1. Tl<sub>3</sub>SiTe<sub>3</sub> [#2]: Boltzmann equation in r2SCAN+rVV10 mean relative phonon linewidth at 300 K (BTE, r2SCAN) 8.70 %
2. Lu<sub>3</sub>SbO<sub>7</sub> [#63]: Boltzmann equation in r2SCAN mean relative phonon linewidth at 300 K (BTE, r2SCAN) 17.16 %
3. Ag<sub>2</sub>InF<sub>6</sub> [#150], temperature: 300: Boltzmann equation in r2SCAN mean relative phonon linewidth at 300 K (BTE, r2SCAN) 10.90 %
4. LiBC<sub>4</sub>N<sub>4</sub> [#215]: Boltzmann equation in r2SCAN mean relative phonon linewidth at 300 K (BTE, r2SCAN) 29.16 %